Calculated properties

With SevenNet-l3i5 (machine-learned potential), we obtain for the $\mathrm{V_{La}}^{0}$ defect in MgLaSn [I4/mmm] (relative to the pure elements, supercell of 30 atoms) an E$_f$ of 2.34 eV. With r²SCAN+SOC, we obtain for the $\mathrm{Si_{Ge}}^{0}$ defect (next to 2 Si and 2 Sn) in ordered Sn$_{0.1}$Ge$_{0.2}$Si$_{0.7}$ [Imm2] (relative to the pure elements, supercell of 50 atoms) (remark: doubtful: it includes the strain energy of another functional's geometry) an E$_f$ of 0.06 eV.